First-principles data

r2SCAN predicts that BeCu2GeS4 in I-42m (at 600 K) has a lattice thermal conductivity κ_L of 4.0 W/mK, a lattice contribution to thermal conductivity in the isotopically pure limit of 4.0 W/mK, a lattice contribution to the thermal conductivity with 100 nm grains of 2.4 W/mK, a lattice thermal diffusivity of 1.7 mm²/s, a C_V per unit volume of 2.32 MJ/(m³ K) and a heat-capacity-weighted anharmonic linewidth (% of frequency) of 4.8.
r2SCAN predicts that TiAs2O7 in C2/c (at 300 K) has a lattice thermal conductivity (κ_l) along [100] of 7.0 W/mK, a lattice contribution to the b-axis thermal conductivity of 5.6 W/mK and a lattice thermal conductivity along the c axis of 7.8 W/mK.
r2SCAN predicts that NbNaO2 in P6_3/mmc has an ε_∞ of 7.78, an ε_ion of 2.88, a refractive index n of 2.79, a birefringence of 1.345, a reflectance in the transparent region below the gap of 0.223 and a clamped-ion polarisability of 7.21 Å³ per formula unit.
r2SCAN+rVV10 and r2SCAN gives AlInAg2Te4 in I-4 a second-order elastic constant C16 of -0.3 GPa.